DFT results

Compound & System & Theory & Remark & Total mass-weighted distortion ΔQ (+2/+1) [amu^½ Å] & max. atomic displacement, +2/+1 [Å] \\
\hline
beta-Si$_{3}$N$_{4}$ & O-vacancy pair (O$_\text{N}$–V$_\text{N}$), on the N site with 3 Si neighbours at a mean 1.73 Å and the N site with 3 Si neighbours at a mean 1.74 Å, net spin 0 μB at charge +2 and 1 μB at charge +1, in a metastable form at charge +1 & HISS & one charge is never the lowest (negative U); the pair isn't bound at some charges & 1.91 & 0.18 \\